DFT results

Formula & Symmetry & Case & Method & Elastic Debye temperature [K] \\
\hline
tetragonal Br$_{2}$GeI$_{2}$Rb$_{2}$ & I4/mmm & - & r2SCAN meta-GGA & 135.3 \\
monoclinic CaO$_{3}$Sb & C2/m & keeping the BaSbO$_{3}$ lattice & DFT (PBEsol) & 385.2 \\
Nb2WSiGe5 & C2 & - & r2SCAN meta-GGA & 494.8 \\
orthorhombic AgCuRh$_{4}$ & Amm2 & keeping the Co$_{4}$AgCu lattice & r2SCAN meta-GGA & 422.7 \\